LaNiSb2 (P4/nmm), +1% biaxial strain in the (110) plane / r²SCAN / calculated band gap 0.0 eV